Crystal & Symmetry & Case & Method & Remark & Result \\
\hline
clean Cu(111) surface & - & surface Cu atom (bonded to 9 Cu, and to W of the adsorbate; level with the adsorbate-free surface's top heavy atom; one of 2 alike) beside the adsorbed product of the step W(CO)6 → W(CO)5* + CO*, coverage 1.14 × 10¹⁴ cm⁻² & r2SCAN on r2SCAN+rVV10 geometries & the product may have lower forms & ground-state Bader charge of Cu -0.06 e; net Bader charge of the core-ionized copper atom, core-hole charge included 0.45 e \\
BaF$_2$ & Fm$\bar{3}$m & C1 fluorite lattice, fully relaxed shear along [11$\bar{2}$] on the (111) plane & DFT-r2SCAN & - & E$_{strain}$ at shear strain γ = 21% 69.8 meV per atom; E$_{strain}$ at shear strain γ = 24.5% 95.5 meV per atom \\